Computed values

Crystal & Space group & Functional & Remark & Alloy formation enthalpy from the C2 parent compounds Ag$_{2}$In$_{2}$Se$_{3}$Te and Na$_{2}$In$_{2}$Se$_{3}$Te [meV atom⁻¹] \\
\hline
triclinic AgIn$_{2}$NaSe$_{3}$Te & P1, #1 & MS2 & doubtful: it includes the strain energy of another functional's geometry & 8.735 \\